Simulation summary

Q: What does r2SCAN give for a Ru-on-Y substitution in rock-salt yttrium nitride (Fm-3m) (dopant: Ru, 12.5%)?
A: The length of lattice vector a is 4.803 Å, the average bond length at the dopant site (6 nearest neighbors) is 2.371 Å and the change in cell volume per atom is -5.553 %.

Task: estimate the LDA result for the (0001) surface of NbMo6 (R-3m) (6.4 Å film) (remark: doubtful: it includes the strain energy of another functional's geometry).
Answer: surface energy σ 3.8 J/m^2